Simulation summary

Task: estimate the DFT-HSE06 result for the (11-20) Sn3CuAu2 surface (P6_322, no. 182) (d_slab = 7.4 Å) (remark: doubtful: it includes the strain energy of another functional's geometry).
Answer: surface energy 0.7 J/m2

Task: estimate the DFT-PBEsol result for the (010) surface of La6GeTe3S2 (C2/m) (19.3 Å film).
Answer: surface energy 0.9 J/m2

Q: What does DFT-r2SCAN give for the (10-10) Ni2YMgSi2 surface (P-3m1, no. 164) (d_slab = 10.5 Å)?
A: The surface energy is 2.1 J/m2.

Q: What does DFT-PBEsol give for the (010) surface of La3Pt3P2 (Cmcm) (11.0 Å film)?
A: The surface energy is 1.1 J/m2.

Q: What does DFT-r2SCAN give for the (111) NpCs2Br6 surface (Fm-3m, no. 225) (d_slab = 6.3 Å) (remark: doubtful: it includes the strain energy of another functional's geometry)?
A: The surface energy is 0.0 J/m2.

Q: What does DFT-PBEsol give for the (11-20) AlGaBa surface (P-6m2, no. 187) (d_slab = 13.3 Å)?
A: The surface energy is 0.9 J/m2.

Task: estimate the r2SCAN+D4 result for the (11-20) surface of Rb2NaAs (P63/mmc) (10.8 Å film) (remark: doubtful: it includes the strain energy of another functional's geometry).
Answer: surface energy 0.3 J/m2

Task: estimate the DFT (LDA) result for the (110) Ni5As surface (C2/m, no. 12) (d_slab = 12.2 Å) (remark: doubtful: it includes the strain energy of another functional's geometry).
Answer: surface energy 2.0 J/m2